DFT results

| formula | symmetry | case | functional | remark | result |
|---|---|---|---|---|---|
| Ba2LuPO6 | Fm-3m | +0.8% biaxial strain in the (001) plane | PBEsol+D3(BJ) | - | strain energy 1.514 meV/atom; mean in-plane stress σ_∥ (positive = tensile) 2.686 GPa |
| trigonal PbCd2SeTe2 | #156 | - | vdW-DF2 | - | formation enthalpy -0.40 eV per atom |
| TaAu | Cmme | at 10 GPa | HSE06 | without LO-TO splitting | maximum zone-center phonon frequency (no LO-TO splitting) 204 cm-1 |
| tetragonal EuFeGe3 | #107 | - | HSE06 | doubtful; without LO-TO splitting | maximum zone-center phonon frequency (no LO-TO splitting) 236 cm-1 |